Simulation summary

Q: What does LAK ΔSCF on r²SCAN geometries give for an In atom (with a share of the trapped electrons; neighbours O at 2.07, 2.19, 2.25, 2.29 and 2.43 Å; nearest metal In at 2.86 Å; 2.15 Å from the defect) at an O vacancy holding one H (charge -1; as H on metal; the missing O was bonded to 3 In and 1 Ga; nearest metals In at 1.9 Å, Ga at 2.1 Å, In at 2.1 Å, In at 2.6 Å and In at 3.3 Å) in a-In-Ga-O (cation ratio In:Ga = 2:1) (remark: not checked against measurements; a learned potential made the glass; the structure isn't a minimum in HSE06; it may ionize in a larger cell; metals trap two of the electrons, and in HSE06 such forms are almost never as stable as charge +1; without the cell's charged background, about 0.2 eV higher per unit of positive charge)?
A: The core-level In 3d binding-energy shift (relative to its element's mean in the defect-free film) is -0.62 eV.

Q: What does r²SCAN ΔSCF give for a metal with a share of the trapped electrons at an O vacancy (charge 0) in a-In-Zn-O (cation ratio In:Zn = 1:3) (remark: not checked against measurements; a learned potential made the glass; most sites may ionize in a larger cell; some sites include a lasting rearrangement of the glass)?
A: The core-level In 3d binding-energy shift (relative to its element's mean in the defect-free film, mean over 23 sites where that is In) is -0.35 eV, the core-level In 3d binding-energy shift (relative to its element's mean in the defect-free film, lowest of 23 sites where that is In) is -0.82 eV, the core-level In 3d binding-energy shift (relative to its element's mean in the defect-free film, highest of 23 sites where that is In) is 0.09 eV, the scatter (1σ) of the core-level In 3d binding-energy shift (over 23 sites where that is In) is 0.23 eV, the core-level In 3d binding-energy shift (relative to its element's mean in the defect-free film, mean over the 3 sites where it's bonded to 3 O) is -0.48 eV and the core-level In 3d binding-energy shift (relative to its element's mean in the defect-free film, mean over the 15 sites where it's bonded to 4 O) is -0.33 eV.